Simulation summary

According to PBEsol, La6P5S [C2/m] has a cell volume per atom of 26.4 Å³/atom.